First-principles data

hexaindium heptasulfide (In₆S₇) [P2₁/m, No. 11]
functional: r2SCAN
electron DOS mass m_de: 0.48 m_e
N_c at 300 K: 8.4e+18 cm⁻³
energy separation between the two lowest conduction bands: 0.25 eV
m_h*: 0.50 m_e
m_dh*: 0.52 m_e
N_V (300 K): 9.4e+18 cm⁻³